Computed values

Task: estimate the rVV10 result for InSb (space group #129).
Answer: electronic DOS in a window of about ±0.2 eV centered on the Fermi energy 0.331 states/eV per atom